Calculated properties

| Formula | Space group | Functional | Remark | Directionally averaged hole effective mass (harmonic mean) [m_e] | Arithmetic mean of the Voigt and Reuss shear moduli [GPa] | E_VRH [GPa] | max. Γ phonon freq. (computed cell) [cm^-1] | Energy of mixing ΔE_mix (reference states: Rb2HfBr6 and Cs2HfBr6, both in space group I4/m) [meV atom⁻¹] | ν_VRH |
|---|---|---|---|---|---|---|---|---|---|
| CsRbHfBr6 | I-4, tetragonal | DFT-r2SCAN | doubtful | 1.313 | 6.69 | 16.94 | 202.1 | 1.430 | 0.266 |